{"formula": "monoclinic HfO2", "sg": "P21/c", "case": "interstitial Ir, net spin 0 μB at charge +1 and 1 μB at charge 0", "xc": "HISS", "remark": "one charge is never the lowest (negative U)", "mass-weighted atomic displacement between the relaxed +1 and 0 charge states [amu^½ Å]": 6.35, "largest atom displacement on changing charge state, +1/0 [Å]": 0.43}
{"formula": "β-N4Si3", "case": "Si_N, on the N site with 3 Si neighbours at a mean 1.73 Å, net spin 1 μB at charge +2 and 0 μB at charge +1", "xc": "DD-r²SCAN", "mass-weighted atomic displacement between the relaxed +2 and +1 charge states [amu^½ Å]": 1.18, "largest atom displacement on changing charge state, +2/+1 [Å]": 0.12}